Calculated properties

Au self-diffusion along a Σ5 (310)[001] symmetric tilt GB in face-centered cubic Au
functional: PBEsol
remark: the same calculation in r2SCAN missed its lab check
formation energy of the Au vacancy: 0.14 eV
formation energy of the Au self-interstitial: 0.90 eV